With r²SCAN-D4//ωB97X-D3(BJ), we obtain for the gas-phase reaction Al(CH3CH(CH3)O)(CH3)2 + Si(NH2)(OSiH3)3 → Al(CH3CH(CH3)O)(CH3)(NH2) + Si(CH3)(OSiH3)3 (second reactant: a molecular model of an amino group on oxide; surface modeled: silicon oxynitride) (remark: not checked against measurements) an activation enthalpy at 298 K (from separated reactants, singlet path) of 14.8 kJ/mol. Calculations on the gas-phase silylation Sc(Me-amd)3 + SiH4 → Sc(Me-amd)2(SiH3) + HMe-amd (HMe-amd: N,N'-dimethylacetamidine, Me-amd: N,N'-dimethylacetamidinate) with PW6B95-D3(BJ)//ωB97X-D3(BJ) (remark: not checked against measurements; the saddle lies below the separated products) yield an activation enthalpy at 298 K (from separated reactants, singlet path) of 90.3 kJ/mol. With CCSD(T)//ωB97X-D3(BJ), we obtain for the protolytic elimination of HCl from MoO₂Cl₂ + HBr to form MoO₂BrCl in the gas phase (remark: the same calculation in ωB97M-V missed its lab check on activation energies; its basis overbinds saddles with such heavy atoms, so the barrier is probably too low) an activation enthalpy at 298 K (from separated reactants, singlet path) of 45.3 kJ/mol. With r²SCAN-D4//ωB97X-D3(BJ), we obtain for the gas-phase protolysis Ti(OH)2Cl2 + H2O → Ti(OH)3Cl + HCl (remark: the same calculation in ωB97M-V missed its lab check on activation energies; the saddle lies below the separated products) an activation enthalpy at 298 K (from separated reactants, singlet path) of 12.5 kJ/mol. Calculations on the gas-phase oxidative addition IrH(PF3)3 + CH4 → IrH2(CH3)(PF3)3 with PW6B95-D3(BJ)//ωB97X-D3(BJ) (remark: the same calculation in ωB97M-V missed its lab check on activation energies) yield an activation enthalpy at 298 K (from separated reactants, singlet path) of 62.7 kJ/mol. With PW6B95-D3(BJ)//ωB97X-D3(BJ), we obtain for the Si(CH₃)₃ + SiCl₄ abstraction channel of the gas-phase SiCl(CH₃)₃ + SiCl₃ reaction (remark: the same calculation in ωB97M-V missed its lab check on activation energies) an activation enthalpy at 298 K (from separated reactants, doublet path) of 78.6 kJ/mol. Calculations on the gas-phase protolysis Pt(CH3)2(CO)2 + HBr → Pt(CH3)Br(CO)2 + CH4 with r²SCAN-D4//ωB97X-D3(BJ) (remark: the same calculation in ωB97M-V missed its lab check on activation energies) yield an activation enthalpy at 298 K (from separated reactants, singlet path) of 50.2 kJ/mol. Calculations on the gas-phase abstraction Pt(CH3)3Cp + NH2 → Pt(CH2)(CH3)2Cp + NH3 with r²SCAN-D4//ωB97X-D3(BJ) (remark: the same calculation in ωB97M-V missed its lab check on activation energies) yield an activation enthalpy at 298 K (from separated reactants, doublet path) of 0.1 kJ/mol.